DFT results

Calculations on the gas-phase dissociative ionization e⁻ + GaMe3(OMe2) → GaMe2(OMe2) + CH3⁺ + 2 e⁻ with ωB97M-V//ωB97X-D3(BJ) (remark: not checked against measurements) yield a 0 K thermochemical threshold energy of 13.08 eV.

Calculations on the gas-phase dissociative electron attachment e⁻ + GaHMe2 → GaMe2 + H⁻ with r2SCAN-D4//ωB97X-D3(BJ) (remark: not checked against measurements) yield a 0 K thermochemical threshold energy of 2.64 eV.